Simulation summary

- HfNi4As2, (001) film, about 8 Å thick (on the ordered crystal's own axes): PBE N(E) within ~0.2 eV of E$_{F}$ 0.836 states/eV per atom
- SrNi$_{2}$Ge$_{2}$(100) surface [#139], 4.1 Å thick: vdW-DF-C09 N(E) within ~0.2 eV of E$_{F}$ 0.614 states/eV per atom
- PtPdTe4 [C2/m], (010) surface, 4.0 Å film: PBEsol (remark: doubtful) N(E) within ~0.2 eV of E$_{F}$ 0.578 states/eV per atom
- PtTe [R-3m], sheet, 4 layers: r2SCAN N(E) within ~0.2 eV of E$_{F}$ 0.452 states/eV per atom